Simulation summary

Calculations on an In atom (bonded to 4 O; to 5 O without the defect; 3.88 Å from the defect) at an O vacancy (charge +2; the missing O was bonded to 1 In and 2 Ga; nearest metals Ga at 1.9 Å, Ga at 2.0 Å, In at 2.6 Å, In at 3.0 Å and Zn at 3.5 Å) in low-density amorphous InGaZnO4 (5.24 g/cm³) with LAK on r2SCAN geometries (remark: such values missed their lab check, which had only other elements; a learned potential made the glass) yield a ¹¹⁵In NQCC (C_Q) of -368 MHz.